Simulation summary

amorphous InGaO_x (In/Ga = 1/5), Ga atom (neighbours O at 1.89, 1.89 and 1.89 Å; nearest metal Ga at 3.03 Å; 2.33 Å from the defect) with the most spin in its sphere at an O vacancy holding one H (charge 0; as H on metal; the missing O was bonded to 3 Ga; nearest metals Ga at 1.6 Å, Ga at 1.9 Å, Ga at 2.3 Å, Ga at 3.4 Å and Ga at 3.6 Å)
functional: LAK on r2SCAN geometries
remark: not checked against measurements; a learned potential made the glass; the isotropic part lacks core polarization; this form is never the stable one in HSE06
⁶⁹Ga Fermi-contact hyperfine constant: 3297 MHz
⁶⁹Ga hyperfine tensor principal component with the smallest absolute value: 3213 MHz
intermediate-magnitude principal component of the gallium-69 hyperfine interaction: 3214 MHz
largest-magnitude principal component of the gallium-69 hyperfine interaction: 3463 MHz

SiMe3(NEt2) adsorbed on bare Cu2O(111), 0.81 intact molecules per nm²
functional: r2SCAN+rVV10
remark: the surface is metastable, as it has a lower form
surface preparation energy (distortion to the adsorption geometry): 0.74 eV
adsorbate strain energy (distortion/interaction analysis): 0.42 eV
E_int between the deformed adsorbate and surface: -2.75 eV
non-local van der Waals contribution to the adsorption energy: -0.66 eV

loss of a C atom from CCC* to the Al-terminated RuAl(100) surface, leaving C2* + C*
functional: harmonic transition-state theory on r2SCAN+rVV10//rev-vdW-DF2
remark: the same calculation in rev-vdW-DF2 missed its lab check on barriers
log10 of the rate constant of the forward reaction in s⁻¹ at 200 °C: -0.1
log10 of the rate constant of the forward reaction in s⁻¹ at 300 °C: 2.2
log10 of the rate constant of the forward reaction in s⁻¹ at 400 °C: 3.8
base-10 logarithm of the per-site reverse rate constant in s⁻¹ at 300 °C and unit coverages: 1.8

transition state of the gas-phase ligand exchange Ru(C2H5)Cp(CO)2 + SiH3N(CH3)2 → Ru(N(CH3)2)Cp(CO)2 + SiH3CH2CH3, on the singlet potential energy surface
functional: ωB97X-D3(BJ)
breaking Ru–C bond length: 2.37 Å
Ru–C Mayer BO (bond being broken): 0.38
breaking Si–N bond length: 1.88 Å
Si–N Mayer BO (bond being broken): 0.67
Ru-N distance (forming bond): 2.08 Å
Ru–N Mayer bond order (forming bond): 0.51

Cl adsorbed on clean Ag(111), coverage 3.5 nm⁻², removal of one surface atom as AgCl(g), periodic surface cell, 0.86 nm² in area
functional: rev-vdW-DF2//r2SCAN+rVV10
remark: not checked against measurements; an upper bound
lowest removal energy found among the sites, with any ligands supplied by the surface: 3.15 eV

methylated amorphous SiO2 (a model of SiOCH), with 2.8 Si-CH3 and 1.4 OH per nm², reaction O-H* + SiH3Me → O-SiH2Me* + H2 (SiH3Me = methylsilane), 1.45 nm² cell
functional: r2SCAN+rVV10
remark: one patch of a glass that a learned potential made; the slab may have a lower form
product-state length of the newly formed Si–O bond: 1.65 Å

anatase-type TiO2 with 1 Zn on the Ti sublattice and 1 Zn in interstitial positions per 8 formula units, most stable configuration found, fully relaxed cell, P1 symmetry
functional: DD-PBE0 on r2SCAN+rVV10 geometries
remark: not checked against measurements
theoretical E_gap: 3.5 eV

bare α-Al2O3(0001), O atom (bonded to C, and to Al of the surface) of intact adsorbed CF3COOH, coverage 0.73 per nm²
functional: r2SCAN ΔSCF on r2SCAN+rVV10 geometries
remark: its lab check passed, but had no case like this; at best metastable, as a reacted form is lower; a bond of the surface opens
O 1s XPS binding energy referred to the vacuum level of the surface before adsorption and calibrated to a single measured peak: 536.56 eV
O 1s core-level shift with respect to the substrate line: 1.22 eV
O 1s CLS in the initial-state approximation, relative to the substrate peak: 0.50 eV
screening component of the substrate-referenced oxygen 1s binding-energy shift: 0.72 eV

hydroxylated m-ZrO2(-111), bridging OH coverage 4.5 nm⁻², reaction HfCpCl3 → Hf(C5H5)Cl2* + Cl* (HfCpCl3 = trichloro(cyclopentadienyl)hafnium), 1.33 nm² of surface per supercell
functional: ωB97M-V//r2SCAN+rVV10
remark: not checked against measurements
ΔE_rxn (separated reactants → adsorbed products): -3.46 eV

gaseous Ge2H6, name: digermane
functional: binary-encounter-Bethe (BEB) theory on Hartree-Fock orbitals with an ωB97M-V threshold
remark: not checked against measurements
peak electron-impact total ionization cross section (TICS): 9.33 Å²
peak position of the electron-impact ionization cross section: 58 eV

m-HfO2(-111), initially bare, θ(HBr) = 3.1 nm⁻², removal of one surface atom as H2O(g), periodic surface cell, 1.31 nm² in area
functional: r2SCAN+rVV10
remark: not checked against measurements; a rebuilt layer, which a real surface needn't reach; an upper bound
lowest removal energy found among the sites, with any ligands supplied by the surface: 1.43 eV

perovskite SrTiO3/SrSnO3 (111) superlattice, P21/c phase, 1/1 cation-layer periodicity, no external stress
functional: r2SCAN+rVV10
remark: not checked against measurements
effective co-ordination number of tin: 6
largest deviation of Sn from its ideal lattice site: 0.00 Å
average length of the bonds to titanium: 1.956 Å
shortest Ti bond length: 1.955 Å
effective co-ordination number of titanium: 6
largest deviation of Ti from its ideal lattice site: 0.00 Å